Task: estimate the PBEsol result for Nb-site Ti (Ti_Nb) in C3 Nb2 Ta1 (P-3m1, #164) (on 1 of 8 sublattice sites).
Answer: substitution energy -0.78 eV

Q: What does vdW-DF-cx give for Al1 Ga1 In4 N10 Y4 (P2/m, #10) (remark: doubtful: it includes the strain energy of another functional's geometry)?
A: The ΔE_mix vs. R-3m Y2In2AlN5 and R-3m Y2In2GaN5 is -0.288 meV/atom.

Q: What does PBE give for Ni1 Ru1 (P4/mmm, #123)?
A: The E_f is 0.16 eV atom⁻¹.

Q: What does vdW-DF-C09 give for a (010) slab of Ge2 N4 Si1 (P21/m, #11) (thickness t = 6.0 Å) (remark: doubtful: it includes the strain energy of another functional's geometry)?
A: The specific surface energy is 2.42 J/m2.

Task: estimate the PBE+D3(BJ) result for a freestanding sheet of Se1 Te1 Zr1 (P3m1, #156) (thickness of 2 layers).
Answer: mean nearest-neighbor separation 2.752 Å, thickness between the outermost atoms 9.783 Å and avg. interlayer spacing 6.363 Å

Task: estimate the PBEsol result for L12 Fe3Ni.
Answer: net magnetization 2.04 Bohr magnetons per atom

Task: estimate the PBEsol result for In-site Cd (Cd_In) (next to 3 As and 1 P) in As1 Ga1 In1 P1 (P3m1, #156) (on 1 of 8 sublattice sites).
Answer: substitution energy 0.47 eV

Task: estimate the PBE result for a neutral vacant S site (Vac_S) (site 2 of 3) in a sheet of S1 Se1 Zr1 (24-atom simulation cell).
Answer: work function Φ 4.94 eV

Q: What does PBEsol give for a (100) slab of Cd1 K1 Sb1 (P4/nmm, #129) (thickness t = 19.2 Å)?
A: The VBM depth below vacuum is 3.26 eV.

Task: estimate the PBEsol result for Al substituting for Co (next to 2 Co, 4 Fe and 6 Ni) in Fe2Co3Ni3 (P-4m2) (1 in 12).
Answer: density of states N(E) averaged over approximately EF ± 0.4 eV 0.868 states/eV per atom, total spin moment per cell 44.48 μ_B and maximum local spin moment 2.676 μ_B

Q: What does PBEsol give for Na-site Sr (Sr_Na) (site 2 of 2) in Cd3 Na2 S4 (P-43m, #215) (on 1 of 8 sublattice sites)?
A: The substitution energy is -1.03 eV.

Q: What does LDA give for the (11-20) surface of BiSb (R3m) (8.8 Å film)?
A: The specific surface energy is 0.44 J/m2.